{"compound": "extra H atom at an interstitial site near the amorphous Al2O3/amorphous In3GaZn2O8 interface", "system": "distance to interface 1 = 3.2 Å, in a-Al2O3, CN(O) = 1 at q = +1, CN(Al) = 2 and CN(Zn) = 1 at q = -1", "method": "r2SCAN", "remark": "one site in one model; one charge is only metastable; the same calculation in HSE06 missed its lab check", "transition level above valence band of amorphous In3GaZn2O8 (+1/0) [eV]": 4.41}
{"compound": "extra O atom at an interstitial site near the amorphous HfO2/amorphous In3GaZn2O8 interface", "system": "a-HfO2 side, 5.9 Å from interface 1, nearest neighbors 2 Hf and 1 O (q = +2), 3 Hf (q = -2)", "method": "HISS", "remark": "one site in one model; a metastable level in HSE06; the glass itself may hold the carrier; includes a wider rearrangement of the stack; the defect moves or rebonds away from this site; not converged with the cell's size; the same calculation in HSE06 missed its lab check", "transition level above valence band of amorphous In3GaZn2O8 (+2/+1) [eV]": 2.47}